Calculations on the (40-1) surface plane of CrTa2Se6 (space group C2/m) (terminated by Se over Ta) with r²SCAN+rVV10 yield a work function of 4.8 eV.